Simulation summary

PET-OMat-S (machine-learned potential) run on Ti2CN in R-3m, V_C× defect, 28-atom supercell, elemental reference states finished: formation enthalpy = 0.94 eV
MACE-MPA-0 (machine-learned potential) run on ordered YSc1.5In0.5N3 in C2/m, In_Y× defect, 24-atom supercell, elemental reference states finished: formation enthalpy = 3.88 eV
LDA run on LiSbBr4 in R-3m, V_Br× defect (next to 3 Li), 24-atom supercell, elemental reference states (remark: doubtful: it includes the strain energy of another functional's geometry) finished: formation enthalpy = -1.43 eV
PBE run on Hf2ZrCN2 in P-3m1, C_N× defect, 24-atom supercell, elemental reference states finished: formation enthalpy = 1.37 eV
r²SCAN run on Re7B3 in P63mc, neutral B vacancy, 40-atom cell, B-rich (remark: doubtful: it includes the strain energy of another functional's geometry) finished: formation enthalpy = 1.11 eV
r²SCAN run on α-CdP2, V_Cd× defect, Cd-rich environment, 24 atoms per supercell finished: formation enthalpy = 2.89 eV
PBEsol run on HfTiSe4 in P-3m1, neutral Se vacancy (next to 3 Ti), 24-atom cell, from the pure elements (remark: doubtful: it includes the strain energy of another functional's geometry) finished: formation enthalpy = 2.46 eV
r²SCAN run on Co2NiSi6 in P-3m1, Ni_Si× defect (next to 1 Co and 3 Ni), 36-atom supercell, elemental reference states (remark: doubtful: it includes the strain energy of another functional's geometry) finished: formation enthalpy = 1.10 eV
PBEsol+D3 run on ordered GaAs0.75P0.25 in Cm, P_As× defect (site 3 of 3), 32-atom supercell, elemental reference states (remark: doubtful: it includes the strain energy of another functional's geometry) finished: formation enthalpy = -0.15 eV
PBEsol run on In4AlP3Sb2 in Cm, neutral Al-on-In antisite (site 2 of 4), 30-atom cell, from the pure elements finished: formation enthalpy = -0.27 eV
optB88-vdW run on SnBi4Te7 in P-3m1, Te_Bi× defect (site 2 of 2), 36-atom supercell, elemental reference states (remark: doubtful: it includes the strain energy of another functional's geometry) finished: formation enthalpy = 1.31 eV
LDA run on NaZnAs in P4/nmm, Na_As× defect, 24-atom supercell at +2.25% equibiaxial strain parallel to (001), pure elements as reservoirs (remark: doubtful: it includes the strain energy of another functional's geometry) finished: formation enthalpy = 2.48 eV
r²SCAN run on ordered Hf1.5Zr0.5Mo0.5W0.5N3 in R3, V_Zr× defect, 48-atom supercell, elemental reference states (remark: doubtful: the cell's symmetry or starting geometry may have kept it from a lower structure) finished: formation enthalpy = 1.53 eV
PET-OMat-S (machine-learned potential) run on NiAl5 in P2/m, Ni_Al× defect (next to 10 Al and 2 Ni), Al-rich environment, 36 atoms per supercell finished: formation enthalpy = -0.14 eV
PET-OMat-S (machine-learned potential) run on ScGaAlN3 in P3m1, V_Al× defect (site 2 of 2), 36-atom supercell, elemental reference states finished: formation enthalpy = 7.32 eV
PET-OMat-S (machine-learned potential) run on ordered In0.25Ga0.75N in P63mc, N_i× defect, 48-atom supercell, elemental reference states finished: formation enthalpy = 3.32 eV
WC run on ordered GaSb0.5As0.5 in P3m1, V_As× defect (site 2 of 3), 36-atom supercell, elemental reference states (remark: doubtful: it includes the strain energy of another functional's geometry) finished: formation enthalpy = 2.84 eV
PBEsol run on CoNi3Si8 in Pmmm, V_Si× defect (next to 4 Ni), 24-atom supercell, elemental reference states finished: formation enthalpy = 1.59 eV
PBEsol run on ZrGeTe4 in Cmc21, Ge_Zr× defect, 36-atom supercell, elemental reference states (remark: doubtful: it includes the strain energy of another functional's geometry) finished: formation enthalpy = 3.48 eV
MACE-MPA-0 (machine-learned potential) run on Ni2AuInBi in P3m1, Bi_Ni× defect (next to 3 Au, 3 Bi, 2 In and 3 Ni), 30-atom supercell, elemental reference states finished: formation enthalpy = 1.84 eV
PBEsol run on ordered InAs0.5Sb0.5 in R3m, V_In× defect (next to 3 As and 1 Sb), 32-atom supercell, elemental reference states finished: formation enthalpy = 2.66 eV
RPBE run on CuIn5O8 in F-43m, neutral In vacancy (4-fold site), 28-atom cell, from the pure elements finished: formation enthalpy = 5.32 eV
PET-OMat-S (machine-learned potential) run on Mo2RuCo in P4/mmm, neutral Ru-on-Co antisite, 32-atom cell, from the pure elements finished: formation enthalpy = 0.00 eV
LDA run on ordered Hf0.25Zr0.75O2 in I-42m, V_Zr× defect (site 1 of 2), 24-atom supercell, elemental reference states finished: formation enthalpy = 17.48 eV
PET-OMat-S (machine-learned potential) run on TaS2, V_S× defect in a sheet, S-rich environment, 36 atoms per supercell finished: formation enthalpy = 2.37 eV
PET-MAD-S 1.6 (machine-learned potential) run on ordered InP0.5As0.5 in P1, V_In× defect (site 3 of 6), 24-atom supercell, elemental reference states finished: formation enthalpy = 4.03 eV
PBE+D3(BJ) run on beta-V2O5 in P21/m, v_V× defect (9-fold site), O-rich environment, 28 atoms per supercell finished: formation enthalpy = 2.71 eV
PET-OMAD-S (machine-learned potential) run on TiRuIr2O8 in Cmm2, neutral Ir vacancy (site 2 of 2), 24-atom cell, from the pure elements finished: formation enthalpy = 2.77 eV
MACE-MPA-0 (machine-learned potential) run on Ca3SiO in Imma, V_Ca× defect (11-fold site), 30-atom supercell, elemental reference states finished: formation enthalpy = 1.67 eV
PBE run on ordered Sn0.2Si0.8C in P3m1, V_Si× defect (site 3 of 4), 30-atom supercell, elemental reference states finished: formation enthalpy = 7.28 eV
PET-OMat-S (machine-learned potential) run on Sb2SSeTe, neutral Se vacancy in a sheet, 35-atom cell, from the pure elements finished: formation enthalpy = 1.35 eV
r²SCAN run on V2AlC MAX phase, v_V× defect, 32-atom supercell, elemental reference states finished: formation enthalpy = 3.86 eV